Q: What does r²SCAN give for a neutral vacancy on the K sublattice (3-fold site) in trigonal Bi2K2RbCs3 (P3m1) (32-atom cell)?
A: The mean outward relaxation of the nearest neighbours around the defect is 0.123 Å and the largest displacement magnitude among host-lattice atoms is 0.521 Å.

Q: What does HSE06 give for a (10-11) slab of rhombohedral Al (R-3m) (12.2 Å film) (remark: doubtful: it includes the strain energy of another functional's geometry)?
A: The surface energy σ is 0.9 J/m^2.
When Al (Fm-3m) is measured, the mean surface energy is 0.98 J/m².

Task: estimate the HSE06+D3(BJ) result for Ag2Au2As3PO8 (Pm) (remark: doubtful: it includes the strain energy of another functional's geometry).
Answer: mixing enthalpy with respect to Pm AgAuP2O4 and Pm AgAuAs2O4 5.634 meV/atom

Task: estimate the MACE-MPA-0 (machine-learned potential) result for Cu substituting for Hg in cinnabar-type HgSe (P3221) (1 in 12).
Answer: substitutional energy 0.4 eV